DFT results

Formula	Method	Remark	Result
amorphous SiO2/largely crystalline HfO2 with an oxide layer of 50% Mg and 50% V, at 3.6×10¹⁴ cations/cm²	r²SCAN with HSE06's opening	a learned potential made the glass; this method failed its lab check	calculated slab band gap 3.266 eV
a-Zr0.6La0.4O1.8 gate dielectric on Ga2AsSb	dielectric-dependent PBE0	a learned potential made the glass; this method failed its lab check	calculated gate dielectric bandgap 5.532 eV
KTaO3/Ca0.5Pb0.5SnO3, coherently strained to (001)-oriented SrTiO3	a dielectric-dependent hybrid with spin–orbit coupling	this method failed a lab check: barrier for electrons	conduction-band edge of Ca0.5Pb0.5SnO3 above that of KTaO3 0.725 eV
YPt2 on 4H-SiC(0001)	r²SCAN	-	interfacial energy 1.72 J m⁻²
interface between Mo3S4 and SiGe(100)	r²SCAN with HSE06 band edges	this method failed its lab check	n-type SBH 0.56 eV; p-type SBH 0.48 eV
ReRu/a-HfSiO4 interface	r²SCAN	a learned potential made the glass	electrode work function (WF) after interface cleavage 4.418 eV; unrelaxed W_ad 1.341 J m⁻²
Rh(001) on ZrSiO4(101)	r²SCAN+rVV10	this method failed a lab check: a work of adhesion's change between two substrates	interfacial work of separation 1.83 J m⁻²; work of adhesion (capped at twice the metal surface energy) 1.83 J m⁻²; angle of contact 114 degrees
Sn(100) on Nb2O5(111)	r²SCAN+rVV10 with HSE06 band edges	-	n-type SBH 0.62 eV